Simulation summary

rev-vdW-DF2 run on SiBr2Cl/C54-TiSi2(131) (Si/Ti-terminated, axis convention a < b < c) finished: shortest bond from adsorbate Si to surface Ti = 2.54 Å, shortest bond from adsorbate Si to surface Si = 2.84 Å, shortest bond from adsorbate Br to surface Ti = 2.53 Å, Cl-Si bond length within the adsorbate = 2.09 Å, longest Si-Br bond length within the adsorbate = 2.61 Å